DFT results

Calculations on MnZn [P4/nmm] with DFT-r2SCAN yield a total magnetic moment per atom of 0.00 Bohr magnetons per atom.